Calculated properties

formula, space group, case, method, remark, result
monoclinic ordered IrGe0.5Si0.5, "P2_1, #4", ε_biax = +1.5% in the (001) plane, r²SCAN, doubtful, density of states within about 0.2 eV of the Fermi level 0.113 states/eV per atom
hexagonal TiMoN2, "P-6m2, #187", -, PBEsol, -, density of states within about 0.2 eV of the Fermi level 0.480 states/eV per atom
SnSeTe, -, sheet, PBE, -, density of states within about 0.2 eV of the Fermi level 0.732 states/eV per atom
trigonal Pd3AgCuIn, "P3m1, #156", cell parameters taken from Ni3AgCuIn, PBEsol, -, density of states within about 0.2 eV of the Fermi level 0.320 states/eV per atom
monoclinic CoNiGeSi, "P2_1/m, #11", "(001) biaxial strain, ε_∥ = -4.5%, ε_⊥ = 0", PBEsol, -, "density of states within about 0.2 eV of the Fermi level 0.333 states/eV per atom; energy relative to the unstrained cell 75.62 meV/atom; mean in-plane stress, positive in tension -24.49 GPa"
rhombohedral Ti4CrFe2Pt, "R3m, #160", -, PBE, doubtful, density of states within about 0.2 eV of the Fermi level 0.337 states/eV per atom
orthorhombic NiAuSn8, "C222, #21", ε_biax = +3% in the (001) plane, r²SCAN, -, "density of states within about 0.2 eV of the Fermi level 0.452 states/eV per atom; mean in-plane stress, positive in tension 2.834 GPa"
orthorhombic V3GeN, "Cmcm, #63", P = 5 GPa, PBEsol, -, density of states within about 0.2 eV of the Fermi level 0.734 states/eV per atom